* Fe2 Ni1 Pt1 (P4/mmm): DFT (PBEsol) ΔH_mix relative to FePt (P4/mmm) and FeNi (P4/mmm) -18.34 meV per atom